Computed values

Al2Bi2Se5 [P-3m1, trigonal] was studied in rev-vdW-DF2, where its atomic volume equals 24.5 Å3/atom.
1T-HfS2 [P-3m1] was studied in optB88-vdW, where its atomic volume equals 22.3 Å3/atom.